DFT results

compound, space group, system, method, remark, result
orthorhombic B2NP, #38, -4.5% axial strain in the [100] direction, LDA, -, "elastic strain energy 28.50 meV atom⁻¹; uniaxial stress (+ tensile, − compressive) -17.00 GPa"
InGaN2, P3m1, -1.2% biaxial strain in the (0001) plane, MACE-MPA-0 (machine-learned potential), -, elastic strain energy 2.940 meV atom⁻¹; average in-plane stress (tensile positive) -2.889 GPa
cubic Mo, #229, under +1.5% shear between [001] and [110], PBE, doubtful, elastic strain energy 1.203 meV atom⁻¹
rhombohedral LiNO3, #167, "(0001)-plane biaxial strain: +2.4%, cell clamped out of plane", PBE+D4, -, elastic strain energy 4.096 meV atom⁻¹; average in-plane stress (tensile positive) 2.593 GPa
wurtzite InN, -, under biaxial strain of +1.5% in the (0001) plane, GFN1-xTB (tight binding), -, elastic strain energy 3.200 meV atom⁻¹; average in-plane stress (tensile positive) 1.938 GPa
rutile-type SiO2, -, +1% axial strain in the [100] direction, non-SCC DFTB (tight binding), -, "elastic strain energy 0.759 meV atom⁻¹; uniaxial stress (+ tensile, − compressive) 3.314 GPa"
hexagonal LiBC, #194, "[1-100] axis strained by +1%, remaining dimensions unchanged", PBE, -, "elastic strain energy 1.406 meV atom⁻¹; uniaxial stress (+ tensile, − compressive) 6.213 GPa"
hexagonal diamond Si, -, under +1.5% shear between [1-100] and [11-20], LAK, -, elastic strain energy 1.126 meV atom⁻¹; shear stress component 1.178 GPa
B2 AuZn, Pm-3m, +1.6% biaxial strain in the (001) plane, PBEsol, doubtful, elastic strain energy -0.152 meV atom⁻¹
diamond (C), -, under biaxial strain of +2% in the (001) plane, AIREBO (force field), -, elastic strain energy 15.90 meV atom⁻¹; average in-plane stress (tensile positive) 21.54 GPa
cubic BAs, -, under biaxial strain of +0.75% in the (001) plane, PET-OMAD-S (machine-learned potential), -, elastic strain energy 1.224 meV atom⁻¹; average in-plane stress (tensile positive) 1.932 GPa
fcc Al, -, -0.5% axial strain in the [110] direction, MEAM (force field), -, "elastic strain energy 0.106 meV atom⁻¹; uniaxial stress (+ tensile, − compressive) -0.410 GPa"